Simulation summary

Sr$_{2}$IrBiO$_{6}$ (space group #2), lattice fixed to that of Ba$_{2}$IrBiO$_{6}$ by PBEsol (remark: without LO-TO splitting) -> highest phonon wavenumber at q = 0 (without LO–TO splitting) 606 1/cm
CsK$_{3}$Cu$_{3}$Ag (space group #25) by PBEsol -> E$_{f}$ 0.35 eV per atom
VW2CN2 (space group C2), at 5 GPa by PET-OMAD-S (machine-learned potential) -> average volume per atom 9.5 Å³ per atom
As$_{4}$Se$_{3}$ (space group #166) by MACE-MPA-0+D3(BJ) (machine-learned potential) (remark: without LO-TO splitting) -> highest phonon wavenumber at q = 0 (without LO–TO splitting) 248 1/cm